ωB97M-V/SMD//B3LYP-D4 with no outer waters gives the [Ir(OH)<sub>6</sub>]²⁻ anion in water (oct., spin mult. 2) a minimum iridium–hydroxide Wiberg bond index of 0.44 and a maximum iridium–hydroxide bond order (Wiberg) of 0.54.